First-principles data

1. Li2HfTiRh2Pb2 (space group P-4m2): ωB97X (remark: doubtful: it includes the strain energy of another functional's geometry) mixing energy relative to LiHfRhPb and LiTiRhPb in the F-43m structure 4.212 meV per atom